* amorphous HfO2 between TiN(001) electrodes, O atom (bonded to 1 Al at 1.84 Å and 2 Hf at 2.01 to 2.15 Å; bonded to the added Al; 4.4 Å into the amorphous HfO2 from the electrode's outer plane) at Al on N's site (2.6 Å into the amorphous HfO2 from the electrode's outer plane) in a stack: LAK ΔSCF on r2SCAN geometries (remark: atoms' shifts narrowly missed their lab check; one small model of the interface; the stack has a lower, rebuilt form; includes a wider rearrangement of the stack; atoms move off their sites) ΔEB(O 1s) relative to the same atom in the defect-free system 1.20 eV
* amorphous InGaZnO_x (In/Ga/Zn molar ratio 1/3/2), Ga atom (bonded to 4 O; 3.16 Å from the defect) at an O vacancy holding one H (charge +1; as H on metal; the missing O was bonded to 2 In and 1 Ga; nearest metals Ga at 1.8 Å, In at 2.1 Å, In at 2.2 Å, Ga at 3.1 Å and Ga at 3.2 Å): LAK on r2SCAN geometries (remark: such values missed their lab check; a learned potential made the glass) ⁷¹Ga QCC (C_Q) 17.5 MHz
* diamond-cubic Ge, (P(Ge) + Si(Ge)) complex, at the measured lattice, charge +1, atom: P with 1 Si at 2.35 Å and 3 Ge at 2.43 Å, part of the defect: PBEsol ΔSCF on r2SCAN geometries (remark: such values missed their lab check, which had only other elements; one k-point can split like atoms by about 0.3 eV; less sure, as charge may have moved towards the hole) P 2p BE shift referenced to the phosphorus-on-germanium defect with charge +1 0.04 eV
* O-site vacancy in a low-density amorphous InGaZnO4 model (4.75 g/cm³), Δμ = 0 relative to ½O2, EF = CBM, sample 2 with 168 atoms: HSE06 (relaxed in HSE06) (remark: a learned potential made the glass; not checked against measurements; the highest saddle's energy is only estimated) E_f + Em (lowest formation energy, long-range migration barrier), q = +2 4.81 eV
* bare Pt(111), reaction MoCl5 → MoCl4* + Cl* at a full inhibitor layer of bis(dimethylamino)dimethylsilane (bound by SiMe2(NMe2)2 → SiC6H17N2* + ½ H2; 1.2 per nm²), less one molecule per cell,, 1.67 nm² cell: optB88-vdW//r2SCAN+rVV10 (remark: not checked against measurements; its electronic state is in doubt) activation barrier relative to the adsorbed state 0.19 eV
* C54 TiSi2 [Fddd], Pt migration by the vacancy mechanism, path: the lowest for long-range travel along one line, on Ti's site, paired with a vacancy of Ti: r2SCAN (remark: a rival form or path lies close; not checked against measurements) minimum eigenvalue of ΔPij = Pij(saddle) − ⟨Pij(ground state)⟩, averaged over orientations, P being the elastic dipole tensor (positive for expansion) 0.5 eV, middle eigenvalue of ΔP = P_saddle − ⟨P_ground state⟩, with ⟨ ⟩ the average over orientations (positive for lattice expansion) 7.9 eV, largest principal value of the saddle-point elastic dipole tensor relative to the orientationally averaged ground-state dipole tensor (positive for lattice expansion) 18.2 eV
* the gas-phase dissociation Hf(EtCp) → Hf + EtCp: PBE0-D3(BJ)//ωB97X-D3(BJ) (remark: not checked against measurements; an atom's spin-orbit lowering may be too small) BDE(0 K) 4.22 eV
* non-crystalline SiO2 carrying 4.1 Si-CH3 terminations per nm² of surface, C atom (in a molecule with no bond to the surface; bonded to 2 H, O and C; one of 3 alike) of intact adsorbed (3-aminopropyl)triethoxysilane, at a coverage of 0.69/nm²: HSE06 ΔSCF on r2SCAN+rVV10 geometries (remark: not checked against measurements; one small patch, and a learned potential made the glass) core-level C 1s binding-energy shift (relative to C bonded to 2 H, O and C in gaseous APTES) -0.19 eV
* wurtzite AlN, (Zr(Al) + v(N)) complex, lowest-energy configuration for each charge state: HSE06 (remark: not checked against measurements) relaxation volume in charge state 0 6.2 Å^3, rate of change of formation energy with (001) in-plane biaxial tensile strain at charge 0 -168 meV/%, lowest slope of formation energy vs. tensile strain among defect orientations, uniaxial stress along [100], charge 0 -96 meV/%, strain sensitivity of the defect formation energy under [100] uniaxial tensile stress, signed maximum over orientations (q = 0) -41 meV/%
* monoclinic HfO2 [P21/c], Si on Hf's site next to interstitial N, charge +1, C1 symmetry, local vibrational mode: the 2nd highest of 4, mainly a stretch of O-Si: r2SCAN mode kinetic energy fraction on O at 1.62 Å from the defect's Si 0.49, fraction of the mode's kinetic energy localized on the defect's Si atom 0.36, mode kinetic energy fraction on O at 1.64 Å from the defect's Si 0.07, mode kinetic energy fraction on O at 1.65 Å from the defect's Si 0.02
* Si(100)-(2×1) with one NH2 and one H on each dimer (NH2 all on the same side of the row) and adsorbed ClF3, adsorbed without dissociation, 0.85/nm²: r2SCAN+rVV10 (remark: at best metastable, as a reacted form is lower in r2SCAN+rVV10) minimum Cl-N distance between adsorbate Cl and surface N 2.05 Å, closest H···F hydrogen-bonding contact, surface N-H as donor 2.01 Å, largest Δd(Cl-F) on adsorption 0.176 Å
* SiN:H (amorphous, H content 20 at.%, model Si44N62H26), one triplet O2 molecule, guest in the most stable position of one cell, its centre 3.02 Å from the nearest atom of the empty glass, nearest guest–host pair O–H at 2.55 Å: r2SCAN on r2SCAN+rVV10 geometries (remark: not checked against measurements; the glass is a bond-switching model; the search can miss sites where the gas takes an electron or reacts) E(host + dissolved gas) − E(host) − E(free gas) -0.12 eV
* near-interface oxygen vacancy in a-HfO2/a-InGaZnO4, at a depth of 0.8 Å in amorphous HfO2 from interface 1, with 1 Ga, 2 Hf and 1 Zn nearest neighbors: HISS (remark: one site in one model; shallow levels aren't counted; a nearby site is lower; a lower state of another sort isn't counted; includes a wider rearrangement of the stack; a lower structure may be missing) lowest-formation-energy charge state across the whole amorphous InGaZnO4 band gap 2 e
* gas-phase bond fission of HfH2Cl2 yielding HfH2Cl + Cl: r2SCAN-D4//ωB97X-D3(BJ) (remark: not checked against measurements) BDE(0 K) 5.54 eV
* 3C-SiC [F-43m], Re on C's site, in the growth that favours it most, with chemical potentials relative to the elements of -0.12 eV for Re and 0 eV for C: r2SCAN with HSE06 band edges (remark: not converged with the cell's size; an unsure finite-size correction; not checked against measurements) formation energy (charge +3, Fermi level at VBM) 5.16 eV
* amorphous InGaZnO_x (In/Ga/Zn molar ratio 1/4/1), Ga atom (with a share of the trapped electrons; neighbours O at 1.96, 1.96 and 1.96 Å; nearest metal In at 2.67 Å; 1.53 Å from the defect) at an O vacancy holding one H (charge -1; as H on metal; the missing O was bonded to 1 In and 2 Ga; nearest metals Ga at 1.5 Å, In at 1.6 Å, Ga at 2.3 Å, Ga at 3.3 Å and Zn at 3.6 Å): r2SCAN ΔSCF (remark: not checked against measurements; a learned potential made the glass; metals trap two of the electrons, and in HSE06 such forms are almost never as stable as charge +1; without the cell's charged background, about 0.2 eV higher per unit of positive charge) Ga 2p chemical shift in binding energy, referenced to the average of all Ga sites in the defect-free film 0.17 eV
* zinc blende AlAs, H(As), 1E20 defects/cm3 of charge +2, H relaxes away from the ideal site, phonon scattering by carriers not included: r2SCAN + T-matrix and Boltzmann transport (remark: this method missed its lab check on dopants that give free carriers; the defect's scattering is probably a little low) lattice thermal conductivity at 300 K with a boundary scattering length of 20 nm 5.78 W/m·K, lattice thermal conductivity at 300 K with a boundary scattering length of 100 nm 10.3 W/m·K, lattice thermal conductivity at 300 K with a boundary scattering length of 1000 nm 16.6 W/m·K
* anatase TiO2 [I41/amd], interstitial Co (Co(i)) diffusion, path: the lowest for long-range travel, charge +3: r2SCAN (remark: a rival form or path lies close; the supercell may bias an open shell's anisotropy; not checked against measurements) minimum eigenvalue of ΔPij = Pij(saddle) − ⟨Pij(ground state)⟩, averaged over orientations, P being the elastic dipole tensor (positive for expansion) -1.5 eV, middle eigenvalue of ΔP = P_saddle − ⟨P_ground state⟩, with ⟨ ⟩ the average over orientations (positive for lattice expansion) 1.7 eV, largest principal value of the saddle-point elastic dipole tensor relative to the orientationally averaged ground-state dipole tensor (positive for lattice expansion) 4.8 eV
* Σ29 symmetric tilt GB with boundary plane (520) and rotation axis [001] in face-centred cubic Au: PBEsol (remark: the same calculation in r2SCAN missed its lab check; may depend on the cell's size) GB energy 0.571 J m-2
* GaN (000-1) surface, 2×2, Ga adatoms, otherwise adsorbate-free, neutral Si atom on Ga's site, 1.05 nm² surface cell: rev-vdW-DF2//r2SCAN+rVV10 (remark: r2SCAN+rVV10 missed its lab check; the polar slab has an unscreened field; the reference has a trapped carrier, so it depends on that one's depth) segregation energy from the sixth atomic layer to an adatom's place (negative if favourable) 1.50 eV, 6th-to-2nd-layer segregation energy, negative when segregation is favoured -0.83 eV, fourth-layer segregation energy, referenced to the sixth layer, negative if favourable -0.15 eV
* dissociative attachment of a free electron to GaHBr (gas phase, products GaBr⁻ and H): ωB97M-V//ωB97X-D3(BJ) (remark: not checked against measurements) thermodynamic threshold (T = 0 K) 0.67 eV
* amorphous InGaZnO_x (In/Ga/Zn molar ratio 2/1/1), In atom (bonded to 6 O; 3.86 Å from the defect) at an O vacancy (charge 0; the missing O was bonded to 1 In and 2 Ga; nearest metals In at 1.5 Å, Ga at 1.7 Å, Ga at 2.8 Å, Zn at 3.2 Å and Zn at 3.3 Å): LAK on r2SCAN geometries (remark: such values missed their lab check, which had only other elements; a learned potential made the glass) nuclear quadrupole interaction constant C_Q(¹¹⁵In) 158 MHz
* GaAs [F-43m], O on As's site at the Ga core of the 30° Shockley partial, Burgers vector 1/6⟨112⟩, line along ⟨110⟩, glide plane (111), core structure: glide set, with its core atoms paired along the line, one defect per 16.0 Å of line: r2SCAN (remark: not checked against measurements) charge transition level ε(+1/-1) in the bulk, relative to the VBM 0.71 eV
* Ru [P63/mmc], strained along the (0001) plane normal, no lateral cell relaxation: r2SCAN length of the most stretched Ru–Ru bond at 0% tensile strain 2.641 Å, length of the most stretched Ru–Ru bond at 1.2% tensile strain 2.662 Å, length of the most stretched Ru–Ru bond at 3% tensile strain 2.693 Å, length of the most stretched Ru–Ru bond at 6% tensile strain 2.745 Å
* amorphous In2O3, In atom (bonded to 6 O; 3.58 Å from the defect) at interstitial H (charge -1; as H on metal; nearest metals In at 1.9 Å, In at 2.0 Å, In at 2.8 Å, In at 2.8 Å and In at 3.3 Å): HSE06 on r2SCAN geometries (remark: such values missed their lab check, which had only other elements; a learned potential made the glass; usually not the lowest form at this charge) nuclear quadrupole interaction constant C_Q(¹¹⁵In) 259 MHz
* Hf5ZnSb3 [P63/mcm], r2SCAN structure: PBEsol + Boltzmann transport with a constant mean free path (remark: the same calculation in r2SCAN missed its lab check) weak-field ordinary Hall coefficient at 295 K with the magnetic field along the a axis 3.24 ×10⁻¹⁰ m³/C, low-field ordinary Hall coefficient RH at 295 K for B ∥ c -11.0 ×10⁻¹⁰ m³/C, directionally averaged low-field Hall coefficient R0 at T = 295 K -1.52 ×10⁻¹⁰ m³/C
* the gas-phase dissociative electron attachment e⁻ + Ti(SiH3)Cl3 → TiCl3⁻ + SiH3: ωB97M-V//ωB97X-D3(BJ) (remark: not checked against measurements; unsure, as CCSD(T) disagrees) thermodynamic threshold (T = 0 K) -0.58 eV
* SiF3-H oxidation at the Si-H bond (oxidant: HO2⁻, solvent: water), 1 M etchant, +3 explicit H2O, multi-step oxidation: ωB97M-V/SMD//B3LYP-D4 (remark: this method missed its lab check; no saddle was found, so a constrained structure stands in for it) electronic energy ΔE of the first TS (formation of the silicon-oxygen bond) with the isolated reactants as zero -22.2 kJ mol⁻¹
* S substituting for Ti at the metastable form of the coincidence interface of C54 TiSi2(001) with N-terminated wurtzite AlN(000-1), most stable site, one solute atom per 0.79 nm², matched at 4:9 surface cells, rotated by 0.1°, AlN strained by 2.5% and 1.9%, with a the shortest axis and c the longest: r2SCAN (remark: an idealized interface, with no sites tried inside the AlN; the clean interface may be only metastable) shortest S–Si interatomic distance involving the solute 2.18 Å, shortest S–Ti interatomic distance involving the solute 2.29 Å, shortest S–N interatomic distance involving the solute 2.77 Å, shortest S–Al interatomic distance involving the solute 2.85 Å, Bader charge of solute S -1.26 e, S solute Voronoi volume 16.9 Å^3
* a single Mo adatom at a close-packed step, with Ni in every second site of its edge, of Mo(110): transition-state theory on r2SCAN+rVV10 with PBEsol's prefactor (remark: this method missed its lab check on barriers; the adatom is metastable, as it's lower once it enters or rearranges the surface; the slab's magnetism may be an artefact; the added element's arrangement is assumed) hop frequency per pathway along the bottom of the step at 25 °C 4.7 s⁻¹, hop frequency per pathway along the bottom of the step at 100 °C 1100 s⁻¹, hop frequency per pathway along the bottom of the step at 250 °C 590000 s⁻¹, hop frequency per pathway along the bottom of the step at 400 °C 1.9e+07 s⁻¹
* amorphous InGaZnO_x (In/Ga/Zn molar ratio 2/2/1), In atom (bonded to 5 O at 2.03 to 2.19 Å), no defects, quench #5: HSE06 on r2SCAN geometries (remark: such values missed their lab check, which had only other elements; a learned potential made the glass) nuclear quadrupole interaction constant C_Q(¹¹⁵In) -238 MHz
* amorphous In-Zn-O with In:Zn = 1:3, O atom (neighbours Zn at 1.89 Å (which has 3 O), In at 2.09 Å (4 O), In at 2.13 Å (6 O); 3.0 Å from the defect) at an O vacancy holding one H (charge -1; as H on metal; the missing O was bonded to 1 In and 3 Zn; nearest metals Zn at 2.0 Å, Zn at 2.1 Å, Zn at 2.4 Å, In at 2.5 Å and Zn at 3.1 Å): r2SCAN (remark: such values missed their lab check; a learned potential made the glass; it may ionize in a larger cell; metals trap two of the electrons, and in HSE06 such forms are almost never as stable as charge +1; includes a lasting rearrangement of the glass) ¹⁷O C_Q 4.92 MHz, EFG asymmetry parameter η 0.74